crystal & space group & functional & result \\
\hline
Sr4Ag2O & I4/mmm & r²SCAN & per-atom electron population of the occupied Ag(4d) states 9.9; centre of gravity of the occupied Ag 4d states with respect to the Fermi energy -5.09 eV; per-atom electron population of the occupied O(2p) states 5.4; centre of gravity of the occupied O 2p states with respect to the Fermi energy -4.13 eV \\
Ag1 In3 Mg3 Rh2 & P$\bar{6}$2m & r²SCAN & CIELAB lightness L* 75; colour parameter a* 9; CIE 1976 b* coordinate 0.00; C* (CIELAB color) 9 \\